First-principles data

Zn13Al2 (R-3m), neutral Al interstitial, 30-atom cell; r2SCAN; largest shift of a host atom 0.182 Å
K2ZnTe2 (C2/c), neutral K interstitial, 30-atom cell; r2SCAN; largest shift of a host atom 0.472 Å
BaPt2P2 (I4/mmm, #139), neutral interstitial phosphorus, calculated in a cell of 25 atoms; r2SCAN; largest shift of a host atom 0.595 Å
cadmium oxide (Pmmn, #59), neutral interstitial cadmium, calculated in a cell of 24 atoms; r2SCAN; largest shift of a host atom 1.137 Å
LaTl5S4 (P-1, #2), neutral oxygen in an interstitial position, calculated in a cell of 30 atoms; r2SCAN; largest shift of a host atom 1.044 Å
Na2MnZrSe4 (P2/m, #10), neutral interstitial zirconium, calculated in a cell of 32 atoms; r2SCAN (remark: not the ground state); largest shift of a host atom 2.405 Å
Y2RuNiGa4 (Amm2), neutral H interstitial, 32-atom cell; r2SCAN; largest shift of a host atom 0.207 Å
CaGeP2O8 (C2/c, #15), neutral interstitial phosphorus, calculated in a cell of 48 atoms; r2SCAN; largest shift of a host atom 1.696 Å
BaSrMgPd (R3m), neutral H interstitial, 28-atom cell; r2SCAN; largest shift of a host atom 0.247 Å
Zr4TiC5 (R-3m), neutral N interstitial, 30-atom cell; r2SCAN; largest shift of a host atom 0.292 Å
Cd8S7Se (R3m), neutral Cd interstitial, 48-atom cell; r2SCAN; largest shift of a host atom 0.451 Å
PbTi2SnO6 (Amm2), neutral Sn interstitial, 30-atom cell; PBEsol; largest shift of a host atom 1.068 Å